First-principles data

Q: What does GGA-PBE give for orthorhombic cesium tetrahydroaluminate?
A: The average electron effective mass is 1.08 m_e.

Task: estimate the PET-OMAD-S (machine-learned potential) result for monoclinic ordered Ba0.5Sr0.5BiSb (space group Cm).
Answer: ΔEf -0.58 eV per atom

Q: What does LAK give for monoclinic Li4H3O3I (space group P2_1/m) (remark: doubtful)?
A: The hole effective mass (harmonic mean over directions) is 2.106 m_e.

Q: What does r²SCAN+rVV10 give for Bi2RuFeO6 (space group C2/m) (at 1.5 GPa)?
A: The net magnetic moment μ is 0.60 μB/atom.

Task: estimate the revPBE result for alpha-sodium metaaluminate (space group R-3m) (+1% axial strain along [1-100] at fixed cross-section).
Answer: average electron effective mass 0.39 m_e

Q: What does PET-OMat-S (machine-learned potential) give for trigonal ordered ZnS0.5Se0.25Te0.25 (space group P3m1)?
A: The V/N is 23.3 Å³/atom.

Task: estimate the GGA-PBE result for tetragonal ordered RuGe0.5Si0.5 (space group P4/mmm).
Answer: lowest ω_opt(Γ) (< 0 if imaginary) 126.8 1/cm

Q: What does SCAN give for rock-salt VC (space group Fm-3m) (+2% biaxial strain in the (001) plane)?
A: The electronic DOS in a window of about ±0.2 eV centered on the Fermi energy is 0.566 states/eV per atom, the average Fermi velocity is 4.727 10⁵ m/s, the strain energy is 16.33 meV per atom and the avg. in-plane stress (+ = tension) is 13.95 GPa.

Task: estimate the WC result for rhombohedral GaCuOSe (space group R3m) (P = 3 GPa).
Answer: V/N 15.9 Å³/atom

Q: What does GGA-PBE give for rhombohedral Ba2NI (space group R-3m)?
A: The V/N is 32.6 Å³/atom.

Q: What does MEAM (force field) give for TiN (titanium mononitride) ((001) biaxial strain, ε = -1%)?
A: The lowest ω_opt(Γ) (< 0 if imaginary) is 446.1 1/cm.

Q: What does GGA-PBE give for monoclinic Sn2NiCu3Ag2 (space group Pm)?
A: The V/N is 16.0 Å³/atom.

Q: What does TPSS give for monoclinic ordered InP0.5As0.5 (space group Pm) (ordered Pm structure with 56% unlike-atom pairs) (remark: doubtful: it includes the strain energy of another functional's geometry)?
A: The ΔEf is -0.19 eV per atom.

Task: estimate the LDA result for MgGeO2 (space group P4/nmm).
Answer: ΔEf -1.79 eV per atom

Task: estimate the LDA result for B6N5Sb (space group R32) (remark: doubtful).
Answer: average electron effective mass 0.93 m_e

Q: What does GGA-PBEsol give for hexagonal ordered Sc0.5In0.5N (space group P-6m2) (remark: without LO-TO splitting)?
A: The highest-frequency Γ mode without LO–TO splitting is 539 1/cm.

Task: estimate the GGA-PBE result for tetragonal Cr2WNbN2 (space group P4/nmm) (ordered P4/nmm structure with 0% unlike-atom pairs).
Answer: theoretical density 10.29 g/cm3, average nearest-neighbor distance ⟨dNN⟩ 2.068 angstrom, a-axis lattice constant 2.997 angstrom and c lattice constant 14.68 angstrom

Q: What does r²SCAN+D4 give for rhombohedral ordered In0.4Al0.6P0.4As0.6 (space group R3m) (P = 2 GPa)?
A: The V/N is 23.2 Å³/atom.

Experiment gives WS2 (R3m) a smallest direct gap of 2.06 eV (3R, 77 K, A exciton transition energy, exciton binding not added).
Q: What does MS2 give for 3R-WS2 (space group R3m)?
A: The computed smallest direct gap is 1.979 eV.

Task: estimate the GGA-PBEsol result for monoclinic WSnNa6O8 (space group P2) ((001) biaxial strain, ε = +1.2%).
Answer: largest O–ligand distance in the first coordination shell 2.409 angstrom and out-of-plane strain normal to (001) -0.392 %

Q: What does MACE-MPA-0 (machine-learned potential) give for β-Sn3N4 (space group P63/m) (+1.5% uniaxial strain along [11-20], other dimensions held)?
A: The strain energy is 2.077 meV per atom and the axial stress under uniaxial loading (tensile positive) is 2.527 GPa.

Q: What does GGA-PBEsol give for tetragonal Pt3Fe (space group P4/mmm) (+2.25% (001) biaxial strain, out-of-plane dimension fixed)?
A: The computed band gap is 0.00 eV.

Q: What does GGA-PBEsol give for rhombohedral ordered ZnSe0.25Te0.75 (space group R3m)?
A: The hole effective mass (harmonic mean over directions) is 0.185 m_e.

Task: estimate the GGA-PBEsol result for tetragonal SnCr3P (space group P-42_1m) (remark: doubtful).
Answer: computed band gap 0.00 eV